| crystal | case | theory | remark | lg of the substrate-to-substrate uptake rate ratio, W(110) divided by HfO₂, T = 250 °C | lg of the substrate-to-substrate uptake rate ratio, W(110) divided by HfO₂, T = 400 °C | lg of the substrate-to-substrate uptake rate ratio, W(110) divided by HfO₂, T = 550 °C |
|---|---|---|---|---|---|---|
| bare W(110) surface relative to amorphous HfO₂ with 6.7 OH nm⁻² | initial uptake of WF6 with no inhibitor, at 10 Pa precursor | transition-state theory on r2SCAN+rVV10 (no better than guessing on published processes) | this method missed its lab check on sticking probabilities; first steps on ideal surfaces, not a film's selectivity; one patch of a glass that a learned potential made; this approach missed its lab check on selectivity; uptake on HfO2 may be too high | 0.0 | 0.0 | 0.0 |